Computed values

We ran r2SCAN+rVV10 on P-4m2 AlInAs2(100) [zincblende (110)] on F-43m CuBr(110) (remark: not checked against measurements) and found that its valence offset (film less substrate) is 0.02 eV and its conduction offset (film less substrate) is 0.28 eV.

We ran r2SCAN+rVV10 with HSE06 band edges on the rhombohedral CaCN₂ (112̄0)/trigonal ZrS₂ (0001) interface and found that its valence offset (film less substrate) is 0.95 eV and its conduction offset (film less substrate) is 4.13 eV.

We ran r2SCAN+rVV10 with HSE06 band edges on the hexagonal InGaO₃ (0001)/rhombohedral ZnSnF₆ (011̄2) interface and found that its valence offset (film less substrate) is 2.17 eV and its conduction offset (film less substrate) is -0.86 eV.

We ran r2SCAN+rVV10 with HSE06 band edges on the orthorhombic Sb₂Se₃ (100)/tetragonal PbTiO₃ (100) interface and found that its valence offset (film less substrate) is 0.20 eV and its conduction offset (film less substrate) is -1.32 eV.

When the tetragonal Cu₂ZnGeTe₄ (001)/tetragonal BaHfN₂ (001) interface is calculated with r2SCAN+rVV10 with HSE06 band edges, the valence offset (film less substrate) is 0.42 eV and the conduction offset (film less substrate) is -1.34 eV.

When the tetragonal ZnSiAs₂ (110)/tetragonal CuInS₂ (110) interface is calculated with r2SCAN+rVV10 (remark: not checked against measurements), the valence offset (film less substrate) is 0.08 eV and the conduction offset (film less substrate) is 1.06 eV.

We ran r2SCAN+rVV10 with HSE06 band edges on Fm-3m PbS(100) on Fm-3m NaI(100) and found that its valence offset (film less substrate) is 2.01 eV.

When Pnma SnSe(100) on F-43m BN(110) is calculated with r2SCAN+rVV10 with HSE06 band edges, the valence offset (film less substrate) is 3.17 eV and the conduction offset (film less substrate) is -1.63 eV.

When the tetragonal CuInSe₂ (110)/tetragonal InGaAs₂ (112) [zincblende (110)] interface, fit 2 is calculated with r2SCAN+rVV10 with HSE06 band edges (remark: not checked against measurements), the valence offset (film less substrate) is -0.32 eV and the conduction offset (film less substrate) is -0.14 eV.

When the cubic AlSb (110)/tetragonal CuAlTe₂ (110) interface is calculated with r2SCAN+rVV10 with HSE06 band edges, the valence offset (film less substrate) is 0.37 eV and the conduction offset (film less substrate) is -0.18 eV.

When the orthorhombic SrN₆ (113)/orthorhombic CaBr₂ (110) interface is calculated with r2SCAN+rVV10 with HSE06 band edges, the valence offset (film less substrate) is 0.55 eV and the conduction offset (film less substrate) is -0.42 eV.

When the orthorhombic CaMnO₃ (010)/hexagonal GaN (112̄0) interface is calculated with r2SCAN+rVV10 with HSE06 band edges, the valence offset (film less substrate) is -0.84 eV and the conduction offset (film less substrate) is -2.13 eV.

We ran r2SCAN+rVV10 with HSE06 band edges on the orthorhombic Rb₂PtS₂ (011)/cubic ZrO₂ (111) interface and found that its valence offset (film less substrate) is 3.10 eV and its conduction offset (film less substrate) is 0.52 eV.

We ran r2SCAN+rVV10 with dielectric-dependent hybrid r2SCAN band edges on I-42d CdSnP2(110) on F-43m GaAs(110) (remark: not checked against measurements) and found that its valence offset (film less substrate) is -0.30 eV and its conduction offset (film less substrate) is -0.36 eV.

When the triclinic Fe₃Al₂Si₃ (001)/rhombohedral CaGa₂As₂ (112̄0) interface is calculated with r2SCAN+rVV10 with HSE06 band edges, the valence offset (film less substrate) is -0.78 eV and the conduction offset (film less substrate) is -0.18 eV.

When the cubic AlSb (110)/monoclinic Ta₂O₅ (100) interface is calculated with r2SCAN+rVV10 with HSE06 band edges, the valence offset (film less substrate) is 4.07 eV and the conduction offset (film less substrate) is 0.93 eV.

When the orthorhombic CaTiO₃ (010)/cubic SrMnO₃ (100) interface is calculated with r2SCAN+rVV10 with HSE06 band edges, the valence offset (film less substrate) is -0.32 eV and the conduction offset (film less substrate) is 1.65 eV.

We ran r2SCAN+rVV10 with HSE06 band edges on Fd-3m Ag2MoO4(111) on P21/c XeF4(100) and found that its valence offset (film less substrate) is 2.34 eV and its conduction offset (film less substrate) is 1.19 eV.

When F-43m SiC(110) on Fd-3m ZnRh2O4(110) is calculated with r2SCAN+rVV10 with HSE06 band edges, the valence offset (film less substrate) is 0.60 eV and the conduction offset (film less substrate) is -0.11 eV.

When the tetragonal CdSiAs₂ (110)/tetragonal AgInS₂ (110) interface is calculated with r2SCAN+rVV10 with HSE06 band edges (remark: not checked against measurements), the valence offset (film less substrate) is 0.74 eV and the conduction offset (film less substrate) is 0.74 eV.

When the cubic CuBr (100)/tetragonal InGaAs₂ (001) [zincblende (100)] interface, fit 3 is calculated with r2SCAN+rVV10 with HSE06 band edges (remark: not checked against measurements), the valence offset (film less substrate) is -0.14 eV and the conduction offset (film less substrate) is 1.49 eV.

When the cubic Li₃NbO₄ (100)/cubic BN (100) interface is calculated with r2SCAN+rVV10 with HSE06 band edges, the valence offset (film less substrate) is -2.76 eV and the conduction offset (film less substrate) is -3.06 eV.

When the cubic BaTe (100)/cubic CaO (100) interface is calculated with r2SCAN+rVV10 with HSE06 band edges, the valence offset (film less substrate) is 1.65 eV and the conduction offset (film less substrate) is -1.62 eV.

When I-42d ZnSnAs2(100) on F-43m CuBr(100), fit 2 is calculated with hybrid DFT (HSE06) (remark: not checked against measurements), the valence offset (film less substrate) is 1.00 eV and the conduction offset (film less substrate) is -0.51 eV.